Simulation summary

Q: What does DFT (PBEsol) give for Mo3Ta in Immm, No. 71 (+2% uniaxial deformation along [001])?
A: The density of states N(E) averaged over approximately E_F ± 0.2 eV is 0.478 states/eV per atom, the Fermi-surface average of v_F is 7.432 10⁵ m/s, the energy relative to the unstrained structure is 5.571 meV per atom and the uniaxial tensile stress (negative in compression) is 5.635 GPa.

Q: What does r2SCAN meta-GGA give for Ru3MoSi2 in P4/mmm, No. 123?
A: The density of states N(E) averaged over approximately E_F ± 0.2 eV is 0.369 states/eV per atom, the Voigt–Reuss–Hill shear modulus is 136.3 GPa, the VRH Young's modulus is 353.5 GPa, the single-crystal elastic constant C11 is 541.0 GPa, the single-crystal elastic constant C12 is 136.5 GPa and the single-crystal elastic constant C13 is 198.8 GPa.

Q: What does DFT (PBEsol) give for RhTi2 in I4/mmm, No. 139 (+3% uniaxial deformation along [001])?
A: The density of states N(E) averaged over approximately E_F ± 0.2 eV is 0.456 states/eV per atom, the Fermi-surface average of v_F is 4.296 10⁵ m/s, the energy relative to the unstrained structure is 6.816 meV per atom and the uniaxial tensile stress (negative in compression) is 4.837 GPa.

Q: What does HSE06 hybrid DFT give for D022 Al3Nb?
A: The density of states N(E) averaged over approximately E_F ± 0.2 eV is 0.073 states/eV per atom.